Calculated properties

With GGA-PBE, we obtain for a slab model of the (0001) surface of Mn<sub>3</sub>Ir (about 8 Å thick) a density of states within about 0.2 eV of the Fermi level of 1.238 states/eV per atom. Calculations on the (010) surface of Ag2Ni3Sn2 (Cm) (8.0 Å film) with r²SCAN yield a density of states within about 0.2 eV of the Fermi level of 0.583 states/eV per atom. Calculations on Ta2Co (I4/mcm) with r²SCAN yield a density of states within about 0.2 eV of the Fermi level of 0.851 states/eV per atom. With GGA-PBEsol, we obtain for MgReN2 (P63/mmc) a density of states within about 0.2 eV of the Fermi level of 0.698 states/eV per atom.